Computed values

Task: estimate the r²SCAN result for Hf2RuAu3 (#99).
Answer: bulk modulus K 182 GPa